compound & symmetry & theory & computed band gap [eV] \\
\hline
Ti$_{2}$CSb & R$\bar{3}$m & r²SCAN+rVV10 & 0.00 \\